Crystal; Space group; Functional; Result
O4 Sb1 Sn1; Cmmm; r2SCAN shifted to the HSE06 gap; "refractive index extrapolated to infinite wavelength 2.38; electronic dielectric constant 5.66; 589 nm refractive index 3.51; Δn(λ → ∞) 0.299; birefringence at a wavelength of 589 nm 1.627; threshold energy for direct absorption of 1 per micrometer 2.10 eV"
Cs4 O12 Rb1 U3; Im-3m; DFT-r2SCAN; "number of electrons in occupied 5p states per Cs atom 5.9; Cs 5p-band center vs. EF (occupied states) -6.56 eV; number of electrons in occupied 4p states per Rb atom 5.9; Rb 4p-band center vs. EF (occupied states) -8.99 eV; number of electrons in occupied 6d states per U atom 1.8; U 6d-band center vs. EF (occupied states) -3.12 eV"